Simulation summary

Within r2SCAN + Landauer transport, Mn_Sc substitutional defect at the Σ11 (113)/[1-10] symmetric tilt GB in L1₂ Al<sub>3</sub>Sc (1.81 solute atoms per nm²) (remark: this method missed its lab check on pure metals' clean boundaries; what a magnetic solute adds depends strongly on the functional; may not be converged) is found to have a RA_↑ of 3.34 fΩ m² and a spin-down specific resistance of 3.37 fΩ m². Within r2SCAN + Landauer transport, substitutional Mn on the Co sublattice at the Σ5 (310)[001] symmetric tilt boundary in fluorite CoSi<sub>2</sub> (1.12 solute atoms per nm²) (remark: this method missed its lab check on pure metals' clean boundaries; a lower structure may exist; what a magnetic solute adds depends strongly on the functional; may not be converged) is found to have a RA_↑ of 4.84 fΩ m² and a spin-down specific resistance of 4.94 fΩ m². Co on the Ni site at the Σ3 (111)[1-10] symmetric tilt grain boundary of CsCl-type NiAl (7.04 solute atoms per nm²) was studied in PBEsol + Landauer transport (remark: the same calculation in r2SCAN missed its lab check on pure metals' clean boundaries; what a magnetic solute adds depends strongly on the functional; the functionals differ on the solute's moment; may not be converged; its magnetic state is unsure), where its RA_↑ equals 1.84 fΩ m² and its spin-down specific resistance equals 1.84 fΩ m². Mn substitutionals on Ti sites at the (131) TB in C54 TiSi<sub>2</sub> (2.74 solute atoms per nm², with a the shortest axis and c the longest) was studied in LDA + Landauer transport (remark: the same calculation in r2SCAN missed its lab check on pure metals' clean boundaries; the functionals differ widely on the added resistance; what a magnetic solute adds depends strongly on the functional; the functionals differ on the solute's moment; may not be converged; its magnetic state is unsure), where its RA_↑ equals 4.76 fΩ m² and its spin-down specific resistance equals 4.76 fΩ m². Co at the Σ3(112)[1-10] symmetric tilt GB in fcc Cu (substituting for Cu, 1.6 solute atoms per nm²) was studied in PBEsol + Landauer transport (remark: the same calculation in r2SCAN missed its lab check on pure metals' clean boundaries; the solute hardly binds there; the solute's site lies off the boundary plane; the functionals differ widely on the added resistance; what a magnetic solute adds depends strongly on the functional; may not be converged), where its RA_↑ equals 0.229 fΩ m² and its spin-down specific resistance equals 0.793 fΩ m². Within LDA + Landauer transport, manganese at the Σ5 [001](310) symmetrical tilt grain boundary in fcc iridium (substituting for Ir, 1.07 solute atoms per nm²) (remark: the same calculation in r2SCAN missed its lab check on pure metals' clean boundaries; what a magnetic solute adds depends strongly on the functional; may not be converged) is found to have a RA_↑ of 1.57 fΩ m² and a spin-down specific resistance of 1.53 fΩ m². Within LDA + Landauer transport, the hcp Ru (20-21)[1-210] symmetrical tilt grain boundary containing Mn (substituting for Ru, 1.39 solute atoms per nm²) (remark: the same calculation in r2SCAN missed its lab check on pure metals' clean boundaries; what a magnetic solute adds depends strongly on the functional; may not be converged) is found to have a RA_↑ of 0.991 fΩ m² and a spin-down specific resistance of 1.09 fΩ m². the B20 CoSi(001) / 7 atomic planes of N-terminated rock-salt TaN(111) / B20 CoSi(001) junction (listed from the bottom up, matched at 5:12:5 surface cells, strained by up to 2.7%, each crystal's close-packed rows turned from the last one's by 7° then 7°) was studied in PBEsol + Landauer transport (remark: the same calculation in r2SCAN missed its lab check on sharp joins of pure metals; an idealized interface; a layer is distorted or partly rebuilt; sensitive to the cell, as the crystal has few channels; its magnetic state is unsure), where its RA_↑ equals 167 fΩ m² and its spin-down specific resistance equals 167 fΩ m².